Rh5Cu (1 1 0) surface [P4/mmm], 7.6 Å thin film by DFT-PBEsol → density of states within about 0.2 eV of the Fermi level 1.760 states/eV per atom
SrYZn2Ga2 (11-20) surface [P-3m1], 4.4 Å thin film by DFT-PBEsol (remark: doubtful) → density of states within about 0.2 eV of the Fermi level 0.718 states/eV per atom
CaPdBi, (110)-oriented film, ca. 7 Å thick by DFT (LDA) (remark: doubtful) → density of states within about 0.2 eV of the Fermi level 0.736 states/eV per atom
Au2Al (0 1 0) surface [Cmc21], 8.8 Å thin film by AM05 → density of states within about 0.2 eV of the Fermi level 0.314 states/eV per atom